compound	space group	case	functional	computed band gap [eV]
ZrAg5	C2/m	-	HISS	0.0
Ti5AlSb2	No. 140	-	HISS	0.0
TaW4S8Se2	No. 8	two-dimensional crystal, thickness 1 layer	HSE06+D3(BJ)	0.0
Fe5Pt2Pd2Ni	P4mm	(110) surface, 5.6 Å film	GGA-PBEsol	0.0
Mo2Ru4CuAl	R-3m	(11-20) surface, 6.4 Å film	HSE	0.0
ordered Mg0.4Cd0.6S0.8Se0.2 (11-20)	No. 160	film thickness 6.2 Å	HSE	3.1
Pb3Zn2S2Te3	Cm	-	HSE	1.3
CaRhSi (100)	No. 129	film thickness 4.1 Å	HSE	0.0